{"formula": "the gas-phase ligand exchange CuI + SiH3N(CH3)2 → Cu(N(CH3)2) + SiH3I", "xc": "r²SCAN-D4//ωB97X-D3(BJ)", "remark": "not checked against measurements", "H(products) − H(reactants) at 298 K [kJ/mol]": 139.8}
{"formula": "gas-phase reaction TiF4 → TiF3 + F", "xc": "ωB97M(2)//PBE0-D3(BJ)", "298 K enthalpy of reaction [kJ/mol]": 553.0}
{"formula": "gas-phase reaction Te(OtBu)2 + H2O → Te(OH)(OtBu) + tBuOH", "xc": "ωB97M(2)//PBE0-D3(BJ)", "remark": "not checked against measurements", "molar enthalpy of reaction, Δ_rH_m, at 298 K [kJ/mol]": 13.7}
{"formula": "the gas-phase reaction AlH2Et → AlH + C2H6", "xc": "ωB97M(2)//PBE0-D3(BJ)", "remark": "not checked against measurements", "molar enthalpy of reaction, Δ_rH_m, at 298 K [kJ/mol]": 98.8}